Simulation summary

GGA-PBE run on antifluorite K2Se (Fm-3m, no. 225) finished: theoretical density = 2.270 g/cm3, average nearest-neighbour interatomic distance = 3.342 angstrom, unit cell dimension a = 7.718 angstrom, avg. NN distance at the Se site (8 neighbors) = 3.342 angstrom [observed: density 2.29 g/cm³ (cubic, 298 K), a = 7.692 Å (antifluorite)]
SevenNet-l3i5 (machine-learned potential) run on Ca2In2O5 (C2/c) finished: Debye temperature from elastic wave velocities = 406.3 K